Formula & Case & Functional & Remark & Mean effective coordination number of Ca & Mean bond length of Ca [Å] & Mean Bader charge of Ca [e] & Shortest distance from Ca to O vacancy [Å] & Mean change in the bond vectors far from the dopants [Å] \\
\hline
a free-standing (001) film of 6 cation layers cut from polar orthorhombic (Pca21) HfO2 & polar axis c, 1×2 cell, with 2 × (OH⁻ added on the positive face and H⁺ added on the negative face), doped with 1 Ca for Hf and 1 O vacancy per 52 Å² cell, dopants in the outermost cation layer at the polarization's positive face & r2SCAN+rVV10 & not checked against measurements & 5.0 & 2.394 & 1.64 & 2.13 & 0.02 \\